Calculated properties

## substitutional Co on an Si site at the coincidence interface between tetragonal WSi₂(110) and Si-terminated cubic 3C-SiC(111), one solute per 0.71 nm² of interface, lattice-matched at 4:9 surface cells with a 0.2° twist, mismatch strain of -1.7% and -2.5% taken up by SiC
RPBE results
remark: not checked against measurements; an idealized interface, with no sites tried inside the SiC
segregation energy from a substitutional site in bulk WSi2 (negative if bound) (most stable site): -1.27 eV

## Mo substituting for W at the coincidence interface of tetragonal WSi2(110) with Ti-terminated TiN(111), substituting for W 3.4 Å from the interface plane, one solute atom per 0.71 nm², matched at 4:9 surface cells, rotated by 0.2°, TiN strained by 1.2% and 0.4%
r²SCAN results
remark: not checked against measurements; an idealized interface, with no sites tried inside the TiN
segregation energy from a substitutional site in bulk WSi2 (negative if bound): -0.01 eV

## ruthenium on W sites in the tetragonal WSi₂(110) / Ta-terminated WC-type TaN(0001) coincidence interface, substitutional at the W site under greatest compression, 0.71 nm² per solute, 4:9 supercell matching, rotation 0.2°, in-plane strain in TaN of 3.1% and 2.3%
r²SCAN results
remark: not checked against measurements; an idealized interface, with no sites tried inside the TaN
segregation energy from a substitutional site in bulk WSi2 (negative if bound): -0.09 eV